DFT results

With rev-vdW-DF2, we obtain for Ir(cyclo[CH₂CHCHCHCHCH]) adsorbed at the (111) face of Ir a shortest Ir(adsorbate)–Ir(surface) bond length of 2.51 Å, a longest intra-adsorbate Ir-C bond length of 2.23 Å and a longest C-C bond length in the adsorbate of 1.51 Å.